First-principles data

Bi11CuTa3ReO28 in No. 1 by HSE06 hybrid DFT → volume 15.2 Å^3/atom